[AM05] CsO3Cl [P21/m], Se substituting for Cl, 12.5% Se: calculated largest energy gap near the Fermi level = 4.758 eV, calculated highest occupied to lowest unoccupied eigenvalue gap = 0.701 eV